Calculated properties

Formula & Symmetry & System & Theory & Remark & Result \\
\hline
tetragonal GaSn$_2$Sb(110) surface & I$\bar{4}$2d, no. 122 & 4.5 Å film & HSEsol & doubtful: it includes the strain energy of another functional's geometry & surface energy per unit area 0.64 J/m2 \\
trigonal Ti$_3$W$_3$Al$_2$C$_4$ & P3m1, no. 156 & - & PBEsol+DMFT & - & largest long-lived d-shell local moment in the paramagnetic state 0.060 μB; largest instantaneous d-shell moment m$_{inst}$ 1.562 μB \\